| formula | functional | remark | result |
|---|---|---|---|
| BO_ads → B_ads + O_ads on the (111) surface of molybdenum | harmonic transition-state theory on RPBE//rev-vdW-DF2 | - | log10(kf/s⁻¹) at 200 °C 3.6; log10(kf/s⁻¹) at 300 °C 5.1; log10(kf/s⁻¹) at 400 °C 6.3; log10 of the backward rate constant in site⁻¹ s⁻¹ at 300 °C and unit coverages 8.5 |
| the reaction CHCCHCCCH* + O* → CHCCCHCC* + OH* on Ru(10-11) | harmonic transition-state theory on RPBE//rev-vdW-DF2 | - | log10(kf/s⁻¹) at 200 °C, per site at unit coverages -2.6; log10(kf/s⁻¹) at 300 °C, per site at unit coverages 0.2; log10(kf/s⁻¹) at 400 °C, per site at unit coverages 2.1; log10 of the backward rate constant in site⁻¹ s⁻¹ at 300 °C and unit coverages 4.2 |
| the reaction Rh(EtCp)* → Rh(cyclo[C(CHCH3)CHCHCHCH])* + H* on Rh(211) | harmonic transition-state theory on r²SCAN+rVV10//rev-vdW-DF2 | the same calculation in rev-vdW-DF2 missed its lab check on barriers; the slab's lower magnetic state isn't used | log10(kf/s⁻¹) at 200 °C 8.2; log10(kf/s⁻¹) at 300 °C 9.0; log10(kf/s⁻¹) at 400 °C 9.6; log10 of the backward rate constant in site⁻¹ s⁻¹ at 300 °C and unit coverages 4.3 |